Computed values

Calculations on NaAcO2 (R-3m) with r2SCAN meta-GGA yield a computed smallest direct gap of 4.25 eV.
Calculations on Cs2HgPdCl6 (I4/mmm) with DFT (PBE) yield a mass density of 4.05 g/cc, an energy relative to competing phases of 2 meV per atom and a cohesive energy of 2.61 eV atom⁻¹.
With DFT (PBE), we obtain for NaCaSb (Pnma) a net spin moment of 0.00 μB/atom.
Calculations on V3AsSe3 (P63/m) with r2SCAN meta-GGA yield a maximum atomic magnetic moment μ_max of 1.64 Bohr magnetons, a magnetization of 0.00 T, an abs((N_↑ − N_↓)/(N_↑ + N_↓)) at E_F of 0.0 % and an energy gain of the FM state over the most stable alternative spin configuration of -89 meV per magnetic atom.
Calculations on BaMgSn5 (Cc) with DFT (PBE) yield a ΔH_f of -0.25 eV atom⁻¹.
Calculations on Mn2TlAsS (I4mm) with r2SCAN meta-GGA yield a ΔH_f of -0.62 eV atom⁻¹.
With r2SCAN meta-GGA, we obtain for ErRhSn (P-62m) a ΔH_f of -0.97 eV atom⁻¹.
With r2SCAN meta-GGA, we obtain for PdTi2S4 (Cm) an average volume per atom of 19.0 A^3/atom.
With r2SCAN meta-GGA, we obtain for TiNiGe (R3m) a computed energy band gap of 0.00 eV.
Calculations on YGaGeO5 (Pbam) (without spin polarization) with r2SCAN meta-GGA yield a mass density of 5.90 g/cc and a cohesive energy of 5.76 eV atom⁻¹.
Calculations on Ca2PCl (R-3m) with HSE06 under pressure (with r2SCAN's cells and pressures) yield a HSE06 hydrostatic gap deformation potential ∂E_g/∂ln V of 3.35 eV and a HSE06 volume deformation potential of the minimum direct band gap of -0.87 eV.
Calculations on Tl2Mn3Br8 (R-3m) with r2SCAN+U+rVV10 yield a ΔH_f of -1.13 eV atom⁻¹.